Compound	Symmetry	Case	Theory	Isotropic ¹H HFCC a_iso [MHz]	T(¹H) (A∥ = A_iso + 2T) [MHz]	net spin within the atom's Voronoi cell [electrons]
α-quartz SiO2	P3221, #154	O–H complex (O_i–H_i), charge 0, spin 1/2, about C1 symmetry, nucleus: H with 1 O at 0.98 Å, part of the defect, 0.98 Å from the atom with the most spin	DD-PBE0 on HSE06 geometries	-59.0	38.7	0.015